Computed values

diamond(111) surface, elsewhere covered by H, reaction BH2* → BH* + H* (decomposition of an adsorbed fragment; the group's H moves to a surface C atom that is two bonds from its site) at two neighbouring top atoms (C-BH2 and bare C), in-plane supercell area of 0.88 nm² by r²SCAN+rVV10 => d_H–C (newly formed bond, final state) 1.11 Å